First-principles data

Task: estimate the PBE+U result for rhombohedral ordered MnZr<sub>0.5</sub>Ti<sub>0.5</sub>O<sub>3</sub> in R3, rhombohedral (uniaxial ε_[1-100] = +1.5%, ε<sub>⊥</sub> = 0).
Answer: net magnetic moment μ 0.00 μB/atom

Task: estimate the SevenNet-l3i5 (machine-learned potential) result for monoclinic GeSi<sub>2</sub>O<sub>6</sub> in C2, monoclinic.
Answer: average volume per atom 13.6 A^3/atom

Task: estimate the GFN1-xTB (tight binding) result for monoclinic ordered W<sub>0.875</sub>Mo<sub>0.125</sub> in C2/m, monoclinic (under uniaxial strain of +0.8% in the [010] direction).
Answer: energy relative to the unstrained structure 1.128 meV per atom and uniaxial tensile stress (negative in compression) 2.740 GPa

Q: What does BLYP give for Ir6PtNi in P-6m2?
A: The D(E) averaged from about 0.2 eV below to about 0.2 eV above E<sub>F</sub> is 1.731 states/eV per atom.

Task: estimate the DFT (PBE) result for a 2D sheet of ordered TiSSe<sub>0.5</sub>Te<sub>0.5</sub> (remark: doubtful).
Answer: WF 4.95 eV

Q: What does PET-MAD-S 1.6 (machine-learned potential) give for Al2O3 in R3m (+1.5% uniaxial strain along [11-20], other dimensions held)?
A: The energy relative to the unstrained structure is 2.374 meV per atom and the uniaxial tensile stress (negative in compression) is 5.575 GPa.

Q: What does DFT (PBE) give for a sheet of CrGeTe3 (-1.2% biaxial strain in its plane)?
A: The net magnetic moment μ is 0.60 μB/atom.

Q: What does DFT (PBE) give for orthorhombic Ti<sub>2</sub>HfCN<sub>2</sub> in Imm2, orthorhombic (under uniaxial strain of +0.5% in the [100] direction)?
A: The D(E) averaged from about 0.2 eV below to about 0.2 eV above E<sub>F</sub> is 0.363 states/eV per atom.

Task: estimate the DFT (r2SCAN) result for HfTiZr2S8 in C2/m.
Answer: average volume per atom 22.6 A^3/atom

Q: What does DFT (PBE) give for WNbSi4 in Cmme?
A: The E<sub>form</sub> is -0.40 eV per atom.

Task: estimate the PET-OMAD-S (machine-learned potential) result for CsLaS2 in R-3m (+2% biaxial strain in the (0001) plane).
Answer: average volume per atom 32.3 A^3/atom

Task: estimate the DFT (PBE) result for tetragonal SrPbHf<sub>2</sub>O<sub>6</sub> in P4/mmm, tetragonal (remark: doubtful).
Answer: CBM effective mass 0.47 m_e

Task: estimate the DFT (PBE) result for rhombohedral B<sub>6</sub>P in R-3m, rhombohedral.
Answer: theoretical E<sub>g</sub>^dir 2.526 eV

Task: estimate the PW91 result for infinite-layer CaCoO<sub>2</sub> in P4/mmm, tetragonal (uniaxial ε_[100] = +2%, ε<sub>⊥</sub> = 0).
Answer: net magnetic moment μ 0.50 μB/atom

Task: estimate the GW (G₀W₀@PBE) result for zinc-blende SnC.
Answer: theoretical band gap 1.35 eV

Q: What does DFT (r2SCAN) give for tetragonal MnFeNi<sub>2</sub> in P4/mmm, tetragonal?
A: The D(E) averaged from about 0.2 eV below to about 0.2 eV above E<sub>F</sub> is 0.539 states/eV per atom, the average Fermi velocity is 4.834 10⁵ m/s, the near-E<sub>F</sub> spin polarization is -48.53 % and the maximum spin magnetic moment on a single atom is 3.681 μ_B.